Calculated properties

bare TiN(100) versus amorphous Si3N4 with 4.3 NH2 and 4.3 NH per nm², initial uptake of bis(cyclopentadienyl)ruthenium after the inhibitor aniline (100 Pa; a full layer wherever it stays), precursor at 10 Pa
functional: transition-state theory on r²SCAN+rVV10 (no better than guessing on published processes)
remark: this method missed its lab check on sticking probabilities; first steps on ideal surfaces, not a film's selectivity; one patch of a glass that a learned potential made; the slab has a lower form; this approach missed its lab check on selectivity; uptake on TiN(100) may be too low
log10 of the uptake rate ratio, TiN(100) versus Si3N4, 150 °C: -16.9
log10 of the uptake rate ratio, TiN(100) versus Si3N4, 250 °C: -13.5
log10 of the uptake rate ratio, TiN(100) versus Si3N4, 350 °C: -11.1